According to r²SCAN+rVV10, monoclinic (P21/c) Hf0.5Zr0.5O2 with Sn on 6.25% of the cation sites (clamped to the polar phase's (111) plane at 0% biaxial strain, in its own lowest orientation, one quasi-random Hf15Zr15Sn2O64 cell) (remark: the monoclinic phase is strongly distorted) has a mean Bader charge of Sn of 2.60 e, a mean Bader charge of Hf of 2.73 e, a mean Bader charge of Zr of 2.69 e and a mean Bader charge of O of -1.35 e.